Simulation summary

Mn₂GeO₄, (010) slab, ca. 14 Å thick, outermost manganese exchanged for magnesium by DFT-HSE06 => net spin moment 0.95 μB/atom
MnNi₅P (P4/mmm, tetragonal), neutral Ni on the P site, cell size N_atoms = 28 by DFT-r2SCAN => avg. 1NN radial relaxation around the defect (+ outward, − inward) 0.067 Å, max. displacement of host atoms 0.068 Å
TiVN (P21/c), (100) surface, 10.0 Å film by DFT (LDA) => density of states within about 0.2 eV of the Fermi energy 0.773 states/eV per atom
Hf₅ZrN₆ (P6̄, hexagonal) by DFT-r2SCAN => V/N 12.8 Å3/atom
CoNi₃Ag₂Sb₈ (Cm, monoclinic) by DFT-r2SCAN => density of states within about 0.4 eV of the Fermi energy 0.430 states/eV per atom
TiNbRu₂ (P4/mmm, tetragonal), vanadium substitutional on Nb, substitution level 1/8 by DFT-PBEsol (remark: doubtful: the cells may differ in a second way, such as a distortion that only some of them made, so their differences needn't come from the stated change) => density of states within about 0.4 eV of the Fermi energy 0.793 states/eV per atom
Na₂AgCl₃ (I4/mmm, tetragonal) by DFT-PBEsol => static dielectric constant 8.3
LaAg3Sb2 (P-3m1) by DFT-PBEsol (remark: without LO-TO splitting) => highest optical phonon frequency at Γ 152 1/cm
Ga5AlN3Sb3 (Cm), (010) surface, 11.1 Å film by DFT-HSE06 => surface energy γ 0.27 J m⁻²
Y₂ZnO₄ (C2/m, monoclinic), Ga substitutional on Zn, substitution level 1/4 by r²SCAN+D3(BJ) => net spin magnetisation per cell 1 μ_B, max. atomic spin moment ms 0.076 μ_B
Sr₂MgPd₄Sb₃ (P4̄m2, tetragonal), neutral missing Sb atom (4-fold site), 30-site supercell, all Δμ = 0 relative to the elemental phases by r²SCAN+SOC (remark: doubtful: it includes the strain energy of another functional's geometry) => E_form 3.64 eV
CoCu₃Al₄ (P4/mmm, tetragonal), Zn substitutional on Al (next to 6 Al and 8 Cu), substitution level 1/16 by DFT-PBEsol => substitutional energy -0.02 eV
ordered Hf₀.₅Zr₀.₅B₂ (112̄0) (P6/mmm, hexagonal), film thickness 6.3 Å by WC => density of states within about 0.2 eV of the Fermi energy 0.408 states/eV per atom
ordered PdSe₀.₅S₁.₅ (P2₁, monoclinic), neutral missing Se atom, cell size N_atoms = 24 by r²SCAN-L => computed energy separation between the highest filled and lowest empty states 0.182 eV
GeTe₂ (P3̄m1, trigonal) by DFT-PBEsol => density of states within about 0.4 eV of the Fermi energy 0.594 states/eV per atom
CoGaGe (100) (P4/nmm, tetragonal), film thickness 7.8 Å by DFT-PBEsol => density of states within about 0.2 eV of the Fermi energy 0.610 states/eV per atom, max. atomic spin moment ms 0.000 μ_B
ZrSnS₄ (100) (P2₁, monoclinic), film thickness 18.7 Å by DFT-PBEsol => ionization potential 6.49 eV
CrI₃ (P3̄1m, trigonal), neutral missing I atom, supercell of 24 atoms, under chromium-rich conditions by rVV10 => E_form 1.14 eV
Ti₅Ni₃ (110) (P4/mmm, tetragonal), film thickness 10.5 Å by r²SCAN+rVV10 => electron work function 4.00 eV
K2AuCoO4 (Amm2), (010) surface, 11.1 Å film by DFT-PBEsol => surface energy γ 0.21 J m⁻²
FeCo5 (P-3m1), (10-10) surface, 13.6 Å film by DFT-PBEsol (remark: doubtful: the cells may differ in a second way, such as a distortion that only some of them made, so their differences needn't come from the stated change) => electron work function 4.89 eV
ZrNi₂Cu (I4/mmm, tetragonal) by DFT-r2SCAN => lattice parameter a 3.819 Å, unit cell dimension c 7.282 Å, volumetric mass density 8.510 g/cm3, ⟨dNN⟩ 2.638 Å, shortest interatomic distance d_min 2.638 Å
W₂Si (I4/mcm, tetragonal), neutral missing Si atom, cell size N_atoms = 24 by DFT-r2SCAN => density of states within about 0.4 eV of the Fermi energy 0.569 states/eV per atom
ordered Ge₀.₇₅Si₀.₂₅ (110) (I4̄2d, tetragonal), 7.9 Å slab, dangling bonds saturated with H by r²SCAN+D3(BJ) => computed Eg 1.47 eV